Computed values

C₁₄H₁₂CdN₈S₂ (space group P-1) by DFT-r2SCAN => r2SCAN band gap before spin-orbit correction 2.08 eV
Sn₃RaS₄ (space group Pm) by DFT-r2SCAN => r2SCAN band gap before spin-orbit correction 1.07 eV
P4O6S4 (space group I-4c2) by DFT-r2SCAN => r2SCAN band gap before spin-orbit correction 4.44 eV
high-pressure clinoenstatite (MgSiO₃) (space group C2/c) by DFT-r2SCAN => r2SCAN band gap before spin-orbit correction 5.57 eV [lab value: MgSiO3 (enstatite, Pbca): band gap 8.8 eV (300 K, normal-incidence specular reflectance)]
In₃Cs (space group I-4m2) by DFT-r2SCAN => r2SCAN band gap before spin-orbit correction 0.15 eV
ordered Cs₀.₅Li₀.₅NH₂ (space group P6₂22) by DFT-r2SCAN => r2SCAN band gap before spin-orbit correction 2.86 eV
InCaF₃ (space group R3m) by DFT-r2SCAN => r2SCAN band gap before spin-orbit correction 3.43 eV
HgI₂ (space group Cmc2₁) by DFT-r2SCAN => r2SCAN band gap before spin-orbit correction 2.10 eV [lab value: band gap 2.39 eV (β)]
AgAsP₂Se₆ (space group R-3) by DFT-r2SCAN => r2SCAN band gap before spin-orbit correction 1.48 eV
LuBr3 (space group C2/m) by DFT-r2SCAN => r2SCAN band gap before spin-orbit correction 4.31 eV
PbLiKCl₆ (space group P312) by DFT-r2SCAN => r2SCAN band gap before spin-orbit correction 2.04 eV
ordered Ta₀.₅Nb₀.₅PtGa (space group Pm) by DFT-r2SCAN => r2SCAN band gap before spin-orbit correction 0.89 eV
AlNa₃O₃ (space group P2₁/c) by DFT-r2SCAN => r2SCAN band gap before spin-orbit correction 3.51 eV
C13H23BrO (space group P21) by DFT-r2SCAN => r2SCAN band gap before spin-orbit correction 4.40 eV
NaBiSe2 (space group R-3m) by DFT-r2SCAN => r2SCAN band gap before spin-orbit correction 1.48 eV
AlLa₂NaS₅ (space group Cmc2₁) by DFT-r2SCAN => r2SCAN band gap before spin-orbit correction 1.73 eV